DFT results

crystal & case & theory & remark & initial-state Zn 2p binding-energy shift caused by the defect (one atom 3.8 Å from the defect's centre) [eV] & initial-state Ga 2p binding-energy shift caused by the defect (one atom 4.1 Å from the defect's centre) [eV] & initial-state In 3d binding-energy shift caused by the defect (one atom 4.3 Å from the defect's centre) [eV] & initial-state O 1s binding-energy shift caused by the defect (one atom 4.5 Å from the defect's centre, the lower in value of 2 sorts there) [eV] & initial-state O 1s binding-energy shift caused by the defect (one atom 4.5 Å from the defect's centre, the higher in value of 2 sorts there) [eV] \\
\hline
bilayer of a-HfO2 on top of a-In3GaZn2O8 & N on O's site with added H (charge +3; spin moment 1 μB; 1.8 Å into the amorphous In3GaZn2O8 from the interface; nearest its centre are Zn at 1.1 Å, O at 1.5 Å and H at 1.9 Å) in a stack & PBEsol on HSE06 geometries & atoms' shifts narrowly missed their lab check; one small model of the interface; includes a wider rearrangement of the stack; atoms move off their sites; a lower structure may be missing & 0.75 & 0.72 & 0.38 & -0.09 & 0.42 \\